bare W(110), surface W atom (bonded to 10 W, and to O of the adsorbate; 0.1 Å above the adsorbate-free surface's top heavy atom) beside reacted CoCp(CO)2 (split into C6H5CoO (on W) and CO (on W)), coverage 0.88 per nm² by RPBE ΔSCF on r2SCAN+rVV10 geometries (remark: its lab check passed, but had no case like this; other products may be lower) => E_B(W 4f7/2) (E_F = 0, calibrated to one experimental line) 31.40 eV, E_B(W 4f7/2) − E_B(substrate W 4f7/2) 0.00 eV